Computed values

alpha-quartz silica, As on the Si site neighboring an O interstitial (As$_{\mathrm{Si}}$–O$_{\mathrm{i}}$), in the q = +1 charge state by r2SCAN (remark: such values missed their lab check) -> O 1s binding energy shift relative to defect-free bulk in the initial-state approximation (single atom 0.9 Å from the defect centre) 4.07 eV, O 1s binding energy shift relative to defect-free bulk in the initial-state approximation (single atom 1.8 Å from the defect centre) 2.98 eV, O 1s binding energy shift relative to defect-free bulk in the initial-state approximation (single atom 2.0 Å from the defect centre) 2.55 eV, O 1s binding energy shift relative to defect-free bulk in the initial-state approximation (single atom 2.1 Å from the defect centre) 2.61 eV, O 1s binding energy shift relative to defect-free bulk in the initial-state approximation (single atom 2.2 Å from the defect centre) 2.63 eV, initial-state O 1s core-level shift (CLS) in binding energy vs. pristine bulk, mean over 2 atoms 3.3 Å from the defect centre 1.02 eV
monoclinic HfO2 [P21/c], interstitial Rh, charge -1 by r2SCAN (remark: such values missed their lab check) -> O 1s binding energy shift relative to defect-free bulk in the initial-state approximation (single atom 2.0 Å from the defect centre) 0.50 eV, O 1s binding energy shift relative to defect-free bulk in the initial-state approximation (single atom 2.1 Å from the defect centre) 0.39 eV, O 1s binding energy shift relative to defect-free bulk in the initial-state approximation (single atom 2.2 Å from the defect centre) 0.07 eV, O 1s binding energy shift relative to defect-free bulk in the initial-state approximation (single atom 2.5 Å from the defect centre) -0.24 eV, O 1s binding energy shift relative to defect-free bulk in the initial-state approximation (single atom 2.8 Å from the defect centre) -0.13 eV, initial-state O 1s BE shift vs. pristine bulk (one atom at 2.9 Å from the defect center, lower-valued of 2 distinct environments there) -0.50 eV
HZO (HfZrO$_{4}$) [Pc], H in an interstitial position neighboring an O interstitial (H$_{\mathrm{i}}$–O$_{\mathrm{i}}$), polar orthorhombic phase, alternating Hf/Zr (001) layers, charge state -1, O site coordinated by 2 Hf (2.04–2.14 Å) and 1 Zr (2.17 Å) by r2SCAN (remark: such values missed their lab check) -> O 1s binding energy shift relative to defect-free bulk in the initial-state approximation (single atom 0.7 Å from the defect centre) 0.37 eV, O 1s binding energy shift relative to defect-free bulk in the initial-state approximation (single atom 1.7 Å from the defect centre) -0.91 eV, initial-state ΔE$_{B}$(O 1s) w.r.t. perfect crystal (one atom at r = 2.8 Å from defect center, 4th highest value of 4 site types at this r) -0.74 eV, initial-state chemical shift of the oxygen 1s binding energy, referenced to the perfect host, for the atom with the 3rd highest value among 4 distinct kinds located 2.8 Å from the centre of the defect -0.36 eV, O 1s BE(defective) − BE(pristine), initial state only, single atom, 2nd highest value of 4 kinds of site at 2.8 Å from the defect centre -0.09 eV, initial-state ΔE$_{B}$(O 1s), defective minus perfect crystal, for a single atom 2.8 Å from the defect centre (highest signed value of 4 site types there) 0.10 eV